{"formula": "dissociation of adsorbed SiBr₂I into SiBr₂* and I* on Si-terminated NbSi₂(101̄2)", "xc": "optB88-vdW//rev-vdW-DF2", "remark": "the same calculation in rev-vdW-DF2 missed its lab check", "activation barrier from the adsorbed reactant [eV]": 0.07}
{"formula": "zinc-blende GaAs", "sg": "F-43m", "case": "vacancy of As next to a vacancy of Ga, charge -1, spin 1/2, about Cs symmetry, nucleus: As with 4 Ga at 2.45 to 2.46 Å, 6.21 Å from the atom with the most spin, mean of 2 alike", "xc": "r2SCAN on HSE06 geometries", "remark": "this charge is never the stable one; the isotropic part lacks core polarization; in a test radical the isotropic part was over 25% off the all-electron value", "isotropic ⁷⁵As hyperfine coupling a [MHz]": 30.9, "axial ⁷⁵As hyperfine coupling b (A∥ = a + 2b) [MHz]": 4.88}